Simulation summary

Compound & Symmetry & System & Method & Remark & ΔE$_{overall}$ per atom removed [eV] \\
\hline
bulk AlF3 & R-3c & etch reaction AlF3(s) + H2O(g) → AlF2(OH)(g) + HF(g) & ωB97M-V//r2SCAN+rVV10 & only r2SCAN+rVV10 has a lab check's verdict & 3.69 \\
YF3(010) & - & reaction Y* + 3 F* + HBr(g) → Y vacancy + YF2Br(g) + HF(g) at a top Y atom (originally bonded to 8 F), 1.66 nm² cell & ωB97M-V//r2SCAN+rVV10 & r2SCAN+rVV10 missed its lab check on which materials etch & 6.59 \\
SnF$_4$ (001) surface & - & reaction Sn* + 4 F* + 3 Zn(C2H5)2(g) → Sn vacancy + SnF(C2H5)3(g) + 3 ZnF(C2H5)(g) at a top Sn atom (originally bonded to 6 F), surface unit cell of 1.65 nm² & HSE06-D3(BJ)//r2SCAN+rVV10 & r2SCAN+rVV10 missed its lab check on which materials etch & 2.19 \\
F-covered monoclinic HfO$_2$(-111), 18.3 F atoms/nm² & - & reaction Hf* + 4 F* + 3 HCl(g) → Hf vacancy + HfFCl3(g) + 3 HF(g) at a top Hf atom (originally bonded to 6 F; already out on the surface, 6.3 Å from its lattice site), rebuilt surface geometry, in-plane cell area 1.31 nm² & r2SCAN+rVV10 & this method missed its lab check on which materials etch; the surface has many rebuilt forms, and lower ones may exist; the surface is metastable, as it has a lower form & 3.16 \\
(111) crystal plane of beta-phase PbF$_2$, as a surface & - & reaction Pb* + 2 F* + SiBr4(g) → Pb vacancy + PbFBr(g) + SiFBr3(g) at a top Pb atom (originally bonded to 7 F), surface unit cell of 1.35 nm² & ωB97M-V//r2SCAN+rVV10 & r2SCAN+rVV10 missed its lab check on which materials etch; may include a rearrangement of the surface; the vacancy's form may be peculiar to r2SCAN+rVV10 & 1.79 \\
ZrF$_4$ in the amorphous phase & - & reaction Zr* + 4 F* + 3 Hhfac(g) → Zr vacancy + ZrF(hfac)3(g) + 3 HF(g) at a top Zr atom (originally bonded to 6 F), surface unit cell of 1.39 nm² & rev-vdW-DF2//r2SCAN+rVV10 & r2SCAN+rVV10 missed its lab check on which materials etch; one site of one small amorphous model & 2.20 \\
MnCl$_2$ bulk phase & R-3m & etch reaction MnCl2(s) + 2 CF3COOH(g) → Mn(CF3COO)2(g) + 2 HCl(g) & ωB97M-V//r2SCAN+rVV10 & only r2SCAN+rVV10 has a lab check's verdict & 2.72 \\